First-principles data

At the PET-OMat-S (machine-learned potential) level, Ta2MoN3 (space group No. 174) shows a lowest optical phonon at the zone centre (negative if imaginary) of 145.2 cm⁻¹.